Computed values

bixbyite In2O3 (Ia-3), complex formed by Zn at the In position and F at the O position, charge +1, spin 1/2, on the In site with 6 O at a mean 2.19 Å, about C1 symmetry, nucleus: In with 6 O at 2.12 to 2.26 Å, 3.86 Å from the atom with the most spin by HSE06 (remark: the isotropic part lacks core polarization) → ¹¹⁵In isotropic hyperfine constant -63.6 MHz, axial component of the ¹¹⁵In hyperfine tensor, (A∥ − a_iso)/2 -0.84 MHz
baddeleyite-type HfO2, complex formed by Ta at the Hf position and In at the Hf position, charge -1, spin 1/2, about C1 symmetry, nucleus: In with 7 O at 2.11 to 2.41 Å, part of the defect, 3.27 Å from the atom with the most spin by r2SCAN on HSE06 geometries (remark: the isotropic part lacks core polarization) → ¹¹⁵In isotropic hyperfine constant 233 MHz, axial component of the ¹¹⁵In hyperfine tensor, (A∥ − a_iso)/2 0.89 MHz